{"compound": "amorphous SiO₂ surface with 4.1 OH groups per nm²", "system": "loss peak (mostly the bend of OH bonded to Si) in the infrared difference spectrum (after less before, reacting groups only, field normal to the surface, 20 cm-1 line width) of the step O-H* + SiMe3(OMe) → O-SiMe2(OMe)* + CH4, simulation cell of 1.5 nm²", "method": "r²SCAN+rVV10", "remark": "not checked against measurements; one small patch, and a learned potential made the glass; the product may have lower forms", "infrared intensity lost (per cell, as that of one line of the same height) [km/mol]": 9.2}